DFT results

| Compound | Symmetry | System | Functional | Remark | Result |
|---|---|---|---|---|---|
| Au3BaPt2 | Cmmm, orthorhombic | - | optPBE-vdW | - | ΔEf -0.55 eV atom⁻¹ |
| molybdenum dinitride (MoN2) | P63/mmc, hexagonal | uniaxially strained by +2.4% along [11-20], zero transverse strain | MN12-L | - | calculated min. direct gap 1.120 eV |
| Pb5STe4 | C2/m | - | PBEsol | doubtful | orientationally averaged effective hole mass (harmonic average) 0.116 m_0 |
| C4SiV2W | P3m1, trigonal | - | r2SCAN | - | atomic volume 11.4 Å³ per atom |
| AuCdCs2I | P4/nmm, tetragonal | - | r2SCAN | without LO-TO splitting | highest optical phonon frequency at Γ 121 cm^-1 |
| Lu2SbTe | P4/mmm | - | HSE06 | doubtful: it includes the strain energy of another functional's geometry | ΔEf -1.28 eV atom⁻¹ |
| Br3CaSbSr2 | P4/mmm, tetragonal | - | PBEsol | - | ΔEf -1.83 eV atom⁻¹ |
| AlCNb2 | R3m, rhombohedral | same cell size and shape as Nb2GaC | vdW-DF3-opt2 | - | density of states N(E) averaged over approximately EF ± 0.2 eV 0.389 states/eV per atom; ⟨vF⟩ 4.797 10⁵ m/s |
| As2Ga4InSb3 | Imm2, orthorhombic | - | PBEsol | - | Debye temperature from elastic constants 260.8 K |
| CsLi2RbTe2 | P4mm, tetragonal | same cell size and shape as CsKLi2Te2 | PET-OMat-S (machine-learned potential) | without LO-TO splitting | highest optical phonon frequency at Γ 308 cm^-1 |
| GaRhSr | P4/nmm, tetragonal | - | LDA+U | - | density of states N(E) averaged over approximately EF ± 0.2 eV 0.310 states/eV per atom |
| orthorhombic platinum silicide | Pnma, orthorhombic | - | HSE06 | without LO-TO splitting | highest optical phonon frequency at Γ 415 cm^-1 |